DFT results

DFT (r2SCAN) gives Ga₅Rh₃Y₂ (Ibam) an average net Bader charge per Y atom of 1.74 e, an average net Bader charge per Rh atom of -1.11 e and an average net Bader charge per Ga atom of -0.03 e.